Calculated properties

According to PET-OMat-S (machine-learned potential), epsilon-nickel nitride (under biaxial strain of +2% in the (0001) plane) has an energy relative to the unstrained cell of 5.603 meV/atom and a mean in-plane stress, positive in tension of 4.451 GPa.
At the DFT (PBE) level, Ga₂AlAs₃ (space group P3m1) (under biaxial strain of +2.4% in the (0001) plane) shows an energy relative to the unstrained cell of 11.22 meV/atom and a mean in-plane stress, positive in tension of 3.156 GPa.
At the PET-OMat-S (machine-learned potential) level, Zr4TiN5 (space group C2/m) (+1.5% biaxial strain in the (001) plane) shows an energy relative to the unstrained cell of 7.367 meV/atom and a mean in-plane stress, positive in tension of 6.576 GPa.
According to GFN1-xTB (tight binding), Sn₂GeSi (space group Cm) (+1.6% [100] uniaxial strain) has an energy relative to the unstrained cell of 1.560 meV/atom and a uniaxial stress, positive in tension of 1.116 GPa.
According to MACE-MPA-0 (machine-learned potential), MnFePdNi₅ (space group Amm2) (-1.2% [010] uniaxial strain) has an energy relative to the unstrained cell of 0.859 meV/atom and a uniaxial stress, positive in tension of -1.880 GPa.
According to DFT (PBEsol), a sheet of PtAsF (+3% uniaxial strain in its plane, at right angles to a shortest lattice vector) has an energy relative to the unstrained cell of 3.700 meV/atom and a uniaxial stress, positive in tension of 1.298 N/m.
At the PET-OMat-S (machine-learned potential) level, FeIrP (space group Amm2) ((001)-plane biaxial strain: -3%, cell clamped out of plane) shows an energy relative to the unstrained cell of 35.97 meV/atom and a mean in-plane stress, positive in tension of -16.71 GPa.
At the revTPSS level, a sheet of InS (+1.6% biaxial strain in its plane) shows an energy relative to the unstrained cell of 2.325 meV/atom and a mean in-plane stress, positive in tension of 1.141 N/m.
According to GFN1-xTB (tight binding), CuAu-ordered Ga₂AsP (under biaxial strain of +3% in the (001) plane) has an energy relative to the unstrained cell of 11.47 meV/atom and a mean in-plane stress, positive in tension of 2.566 GPa.
According to revTPSS, SnSiO₄ (space group Cmmm) (under biaxial strain of +1.2% in the (010) plane) has an energy relative to the unstrained cell of 5.476 meV/atom and a mean in-plane stress, positive in tension of 8.280 GPa.
According to PET-OMAD-S (machine-learned potential), NbCoPb (space group F-43m) (+4.5% biaxial strain in the (110) plane, other dimensions held) has an energy relative to the unstrained cell of 66.81 meV/atom and a mean in-plane stress, positive in tension of 12.08 GPa.
According to MACE-MPA-0 (machine-learned potential), ZrTi₇Si₈ (space group Pmmm) (+1% [100] uniaxial strain) has an energy relative to the unstrained cell of 0.178 meV/atom and a uniaxial stress, positive in tension of 0.400 GPa.
According to DFT (PBEsol), hafnium pyrovanadate (HfV₂O₇) (space group Pa3̄) (under biaxial strain of +1.6% in the (111) plane) has an energy relative to the unstrained cell of 3.225 meV/atom and a mean in-plane stress, positive in tension of 2.083 GPa.
At the MACE-MPA-0 (machine-learned potential) level, PtNiSi₂ (space group Pmc2₁) (+2% axial strain along [010] at fixed cross-section) shows an energy relative to the unstrained cell of 3.848 meV/atom and a uniaxial stress, positive in tension of 4.358 GPa.
At the PBE+D4 level, NaMgSb (space group P4/nmm) (-2.4% biaxial strain in the (001) plane) shows an energy relative to the unstrained cell of 6.949 meV/atom and a mean in-plane stress, positive in tension of -1.741 GPa.
At the AM05 level, Ge₅Si₃ (space group P3m1) (under biaxial strain of +3% in the (0001) plane) shows an energy relative to the unstrained cell of 21.45 meV/atom and a mean in-plane stress, positive in tension of 4.904 GPa.
At the MACE-MPA-0 (machine-learned potential) level, Ca₂In₂O₅ (space group Ima2) (under biaxial strain of +1% in the (001) plane) shows an energy relative to the unstrained cell of 1.817 meV/atom and a mean in-plane stress, positive in tension of 1.946 GPa.
According to PET-OMAD-S (machine-learned potential), Ag₃Cu₃Sn₂ (space group Pm) ((001)-plane biaxial strain: +1.5%, cell clamped out of plane) has an energy relative to the unstrained cell of 4.734 meV/atom and a mean in-plane stress, positive in tension of 3.031 GPa.
According to SevenNet-0 (machine-learned potential), a sheet of HfZr2S6 (+3% uniaxial strain in its plane, at right angles to a shortest lattice vector) has an energy relative to the unstrained cell of 6.241 meV/atom and a uniaxial stress, positive in tension of 1.692 N/m.
According to DFT (PBEsol), Ti₃C₂Ge MAX phase (under biaxial strain of -1.6% in the (0001) plane) has an energy relative to the unstrained cell of 9.446 meV/atom and a mean in-plane stress, positive in tension of -7.044 GPa.
According to MEAM (force field), Ti3Ni3Al2 (space group Pm) (+2% uniaxial strain along [001]) has an energy relative to the unstrained cell of 2.996 meV/atom and a uniaxial stress, positive in tension of 3.412 GPa.
According to PBE+D3(BJ), NbWS3Te (space group P3m1) (-2% biaxial strain in the (0001) plane) (remark: doubtful) has an energy relative to the unstrained cell of 7.079 meV/atom.
According to PET-OMAD-S+D3(BJ) (machine-learned potential), InGa4As2Sb3 (space group I-4m2) (+2.4% biaxial strain in the (001) plane) has an energy relative to the unstrained cell of 6.451 meV/atom and a mean in-plane stress, positive in tension of 1.617 GPa.
According to DFT (PBEsol), a two-dimensional (2D) nanosheet of MoSTe (under an in-plane biaxial strain of -1.5%) has an energy relative to the unstrained cell of 6.885 meV/atom and a mean in-plane stress, positive in tension of -2.236 N/m.
At the PET-OMat-S+D3(BJ) (machine-learned potential) level, InGaSeTe (space group P6̄m2) (under biaxial strain of -0.5% in the (0001) plane) shows an energy relative to the unstrained cell of 0.390 meV/atom and a mean in-plane stress, positive in tension of -0.412 GPa.
According to TPSS, aluminum antimonide (AlSb) (under biaxial strain of -0.8% in the (001) plane) has an energy relative to the unstrained cell of 1.000 meV/atom and a mean in-plane stress, positive in tension of -0.666 GPa.
At the DFT (PBE) level, MnCuCd₂ (space group P4/mmm) (under biaxial strain of +2.4% in the (001) plane) (remark: doubtful) shows an energy relative to the unstrained cell of 1.602 meV/atom.
At the DFT (PBE) level, YLuO3 (space group P3m1) (+3.6% biaxial strain in the (0001) plane) shows an energy relative to the unstrained cell of 28.13 meV/atom and a mean in-plane stress, positive in tension of 9.080 GPa.
According to DFT (PBE), L11 PtCu (space group R-3m) (+2% biaxial strain in the (0001) plane, other dimensions held) (remark: doubtful) has an energy relative to the unstrained cell of 15.09 meV/atom.
According to PET-MAD-S 1.6+D3(BJ) (machine-learned potential), ScGaN₂ (space group P4/mmm) (-0.8% [110] uniaxial strain) has an energy relative to the unstrained cell of 0.691 meV/atom and a uniaxial stress, positive in tension of -2.734 GPa.
At the MACE-MPA-0 (machine-learned potential) level, InScO₃ (space group P6₃/mmc) (under biaxial strain of -0.5% in the (0001) plane) shows an energy relative to the unstrained cell of 0.652 meV/atom and a mean in-plane stress, positive in tension of -1.601 GPa.
At the DFT (PBE) level, TaSiC₂ (space group P3m1) (under biaxial strain of +0.5% in the (0001) plane) shows an energy relative to the unstrained cell of 0.579 meV/atom and a mean in-plane stress, positive in tension of 1.985 GPa.